First-principles data

rev-vdW-DF2 predicts that the band of the symmetric Si-H stretch of SiH3 bonded to Si (one mode per cell) at the reacting site after the step SiH4(g) → SiH3* + H* (at two neighbouring top atoms (bare Si and bare Si)) on H/Si(111) (H-capped everywhere but the reacting site) (1.2 nm² cell) (remark: the product may have lower forms) has an average length of the bonds undergoing the stretching vibration of 1.497 angstrom.